Simulation summary

Formula & Space group & System & Method & Remark & Thermodynamic transition level ε(+1/0) relative to the valence band maximum at a hydrostatic volumetric strain of +1.5% [eV] & ε(+1/0) − E_VBM at +2% biaxial (001) strain [eV] \\
\hline
GaInO₄Zn & P2/m, #10 & Li_Zn–W_In pair, cation-ordered cell, minimum-energy defect configuration for every charge state & HSE06 & the supercell may bias an open shell's anisotropy; a charge isn't stable at this strain; not checked against measurements & 3.053 & 2.833 \\
HfO₂ & Pca2₁, #29 & Si_Hf–Vac_O pair, lowest-energy configuration for each charge state & HSE06 & the supercell may bias an open shell's anisotropy; its two charges lie on unlike sites or axes; a charge isn't stable at this strain; not checked against measurements & 4.062 & 4.165 \\